First-principles data

Q: What does vdW-DF3-opt2 give for CaYS2 [P4/mmm]?
A: The atomic volume is 21.3 Å³ per atom.

Q: What does PET-MAD-S 1.6+D3(BJ) (machine-learned potential) give for RbNa4AuP2 [R-3m]?
A: The atomic volume is 24.7 Å³ per atom.

Q: What does DFT-r2SCAN give for Ti3C2N [P-3m1] (+0.8% uniaxial strain along [1-100])?
A: The atomic volume is 10.0 Å³ per atom.

Task: estimate the DFT-r2SCAN result for ZrAuGa [F-43m] (remark: doubtful: two programs disagree under PBEsol).
Answer: atomic volume 20.5 Å³ per atom